First-principles data

Q: What does HSE06 + spin-orbit coupling give for GaN/AlN on Al0.1875Ga0.8125N(0001) (remark: this method failed a lab check: barrier for holes)?
A: The VBM of GaN relative to AlN is 0.567 eV.
Experiment gives the interface of GaN with AlN a valence band offset of 0.57 eV (GaN's edge is the higher, film, AlN/GaN order, SiC or Al2O3 substrate, XPS).

Q: What does r²SCAN+rVV10 with HSE06 band edges give for the CdAs2O6(10-10) [P-31m]/CdBr2(0001) [P6_3mc] [4H polytype] interface?
A: The VBM of CdAs2O6 relative to CdBr2 is -1.95 eV and the CBM of CdAs2O6 relative to CdBr2 is -1.61 eV.

Q: What does a dielectric-dependent hybrid + spin-orbit coupling give for the Ba0.5Pb0.5Hf0.5Ti0.5O3–Ba0.5Sr0.5Zr0.75Sn0.25O3 heterointerface on a (001) Ba0.5Pb0.5Hf0.5Ti0.5O3 substrate?
A: The VBM of Ba0.5Pb0.5Hf0.5Ti0.5O3 relative to Ba0.5Sr0.5Zr0.75Sn0.25O3 is 1.06 eV, the calculated energy gap of Ba0.5Pb0.5Hf0.5Ti0.5O3 is 3.59 eV and the calculated energy gap of Ba0.5Sr0.5Zr0.75Sn0.25O3 is 6.13 eV.

Task: estimate the r²SCAN+rVV10 result for single-layer PtTe2/Cu3Au(111).
Answer: work of adhesion W_adh for rigid separation 1.14 J/m^2, interlayer spacing at the contact 2.53 Å, work function Φ of the contact 5.00 eV and vacuum level shift on adding the 2D layer -0.440 eV

Task: estimate the r²SCAN+rVV10 result for TaSi2(0001) [P6_422] on Ag2BaSnSe4(010) [I222].
Answer: minimum distance across the interface d_min 2.46 Å and interfacial dipole -0.505 eV

Task: estimate the r²SCAN result for Sc5Ge3 [P63/mcm].
Answer: mean atomic volume 20.1 A^3/atom

Q: What does r²SCAN+rVV10 with HSE06 band edges give for the GeS(100) [Pnma]/Si2N2O(100) [Cmc2_1] interface, lattice match 2?
A: The VBM of GeS relative to Si2N2O is 2.88 eV and the CBM of GeS relative to Si2N2O is -2.08 eV.

Task: estimate the HSE06 + spin-orbit coupling result for the GaAs–GaAs0.875P0.125 heterointerface on a (110) GaAs substrate.
Answer: CBM of GaAs0.875P0.125 relative to GaAs 0.0469 eV, VBM of GaAs relative to GaAs0.875P0.125 0.0354 eV, calculated energy gap of GaAs 1.30 eV and calculated energy gap of GaAs0.875P0.125 1.39 eV

Q: What does r²SCAN+rVV10 give for V3S(110) [I-42m] on Rh(111) [Fm-3m]?
A: The ideal work of separation (W_sep) is 4.43 J/m^2, the minimum distance across the interface d_min is 2.43 Å and the ΔΦ (V3S relative to Rh) is -1.70 eV.

Q: What does r²SCAN+rVV10 give for Fm-3m Pd(111) on F-43m CdSe(110), fit 3?
A: The minimum distance across the interface d_min is 2.39 Å and the interfacial dipole is 0.723 eV.

Task: estimate the r²SCAN+rVV10 with HSE06 band edges result for the Ba2CaWO6(101) [I4/m]/WSe2(0001) [P6_3/mmc] interface.
Answer: VBM of Ba2CaWO6 relative to WSe2 0.532 eV and CBM of Ba2CaWO6 relative to WSe2 3.36 eV

Task: estimate the r²SCAN+rVV10 result for IrGe(001) [Pnma] on La2O3(01-11) [P-3m1].
Answer: minimum distance across the interface d_min 1.90 Å and interfacial dipole 1.98 eV

Task: estimate the r²SCAN result for Ti2C [P4_2/mnm].
Answer: calculated energy gap 0.00 eV

Task: estimate the r²SCAN+rVV10 with HSE06 band edges result for the CoAsS(010) [Pca2_1]/ZrO2(001) [P4_2/nmc] interface.
Answer: VBM of CoAsS relative to ZrO2 2.70 eV and CBM of CoAsS relative to ZrO2 -1.20 eV

Q: What does r²SCAN+rVV10 give for Cmcm TiSi2(010) on P63/mmc MoTe2(0001)?
A: The minimum distance across the interface d_min is 2.72 Å and the interfacial dipole is -0.587 eV.

Task: estimate the r²SCAN+rVV10 result for KrF2(101) [I4/mmm] on WSe2(0001) [P6_3/mmc], lattice match 2.
Answer: ideal work of separation (W_sep) 0.235 J/m^2, minimum distance across the interface d_min 2.94 Å and interfacial dipole 0.849 eV

Task: estimate the r²SCAN+rVV10 result for MnPt(110) [P4/mmm] on Ba2ZnSb2(011) [Ibam] (remark: this method failed a lab check: work of separation).
Answer: ideal work of separation (W_sep) 1.84 J/m^2

Task: estimate the r²SCAN+rVV10 with HSE06 band edges result for Fm-3m NbN(100) on R-3 ZnPtF6(11-20) (remark: this method failed a lab check: a barrier's change between two metals on one substrate).
Answer: Schottky barrier Φn 0.647 eV and Schottky barrier Φp 3.62 eV

Task: estimate the HSE06 + spin-orbit coupling result for the InAs–Al0.5625Ga0.4375Sb heterointerface on a (001) GaSb substrate.
Answer: CBM of Al0.5625Ga0.4375Sb relative to InAs 1.33 eV, VBM of InAs relative to Al0.5625Ga0.4375Sb -0.359 eV, calculated energy gap of InAs 0.263 eV and calculated energy gap of Al0.5625Ga0.4375Sb 1.23 eV

Task: estimate the r²SCAN+rVV10 with HSE06 band edges result for Fm-3m SrF2(111) on R3c BaB2O4(11-20).
Answer: VBM of SrF2 relative to BaB2O4 -2.31 eV and CBM of SrF2 relative to BaB2O4 0.0327 eV

Q: What does r²SCAN+rVV10 give for Ag(111) [Fm-3m] on Ho2O2Se(0001) [P-3m1] (remark: this method failed a lab check: work of separation)?
A: The ideal work of separation (W_sep) is 0.776 J/m^2.

Q: What does r²SCAN+rVV10 with HSE06 band edges give for the Ca2SiO4(100) [Pnma]/AgInO2(01-12) [R-3m] interface?
A: The VBM of Ca2SiO4 relative to AgInO2 is -0.927 eV and the CBM of Ca2SiO4 relative to AgInO2 is 3.39 eV.

Task: estimate the r²SCAN with HSE06 band edges result for Cr on GaAs(001) (remark: this method failed a lab check: a barrier's change between two contacts on one III–V crystal; this method failed a lab check: a barrier's change between two nitrides or other such compounds on Si or Ge).
Answer: Schottky barrier Φn 0.641 eV and Schottky barrier Φp 0.584 eV
Experimentally, Cr on GaAs has a Schottky barrier for electrons of 0.77 eV (single crystal, (100) face, n-type, clean surface, I/V) and a Schottky barrier for holes of 0.56 eV (p-type, I-V).

Q: What does r²SCAN+rVV10 give for Nb2Se3(10-1) [P2_1/m] on Co2Si(001) [Pnma], lattice match 2?
A: The ideal work of separation (W_sep) is 1.24 J/m^2, the minimum distance across the interface d_min is 2.27 Å and the ΔΦ (Nb2Se3 relative to Co2Si) is 0.0449 eV.

Task: estimate the r²SCAN+rVV10 with HSE06 band edges result for C2/m Lu2Si2O7(110) on Fd-3m Si(111).
Answer: VBM of Lu2Si2O7 relative to Si -4.53 eV and CBM of Lu2Si2O7 relative to Si 1.08 eV

Q: What does r²SCAN+rVV10 give for CaAg(010) [Cmcm] on CdAs2(100) [I4_122], lattice match 2?
A: The minimum distance across the interface d_min is 2.55 Å and the interfacial dipole is -0.986 eV.

Q: What does r²SCAN+rVV10 give for I4/mcm Pt3Ge(112) on F-43m VFeSb(110)?
A: The minimum distance across the interface d_min is 2.28 Å and the interfacial dipole is 1.02 eV.

Task: estimate the HSE06 + spin-orbit coupling result for the Al0.8125Ga0.1875N–In0.0625Al0.9375N heterointerface on a (0001) AlN substrate (remark: this method failed a lab check: barrier for holes).
Answer: VBM of Al0.8125Ga0.1875N relative to In0.0625Al0.9375N -0.112 eV

Q: What does r²SCAN+rVV10 give for bilayer Re3Se4Cl (remark: this method failed a lab check: normal stiffness)?
A: The interlayer normal stiffness is 50.0 GPa/nm.

Q: What does r²SCAN+rVV10 give for Sr3As4(010) [Fdd2] on Ba3P4(010) [Fdd2]?
A: The ideal work of separation (W_sep) is 1.33 J/m^2, the minimum distance across the interface d_min is 3.14 Å and the interfacial dipole is 0.493 eV.

Q: What does HSE06 + spin-orbit coupling give for In0.1875Al0.6875Ga0.125As/GaAs0.8125Sb0.1875 on GaAs(001)?
A: The CBM of GaAs0.8125Sb0.1875 relative to In0.1875Al0.6875Ga0.125As is -0.217 eV, the VBM of In0.1875Al0.6875Ga0.125As relative to GaAs0.8125Sb0.1875 is -0.637 eV, the calculated energy gap of In0.1875Al0.6875Ga0.125As is 1.84 eV and the calculated energy gap of GaAs0.8125Sb0.1875 is 0.989 eV.

Task: estimate the r²SCAN+rVV10 with HSE06 band edges result for the NaO(10-10) [P-62m]/Si(110) [Fd-3m] interface.
Answer: VBM of NaO relative to Si -2.23 eV and CBM of NaO relative to Si 0.627 eV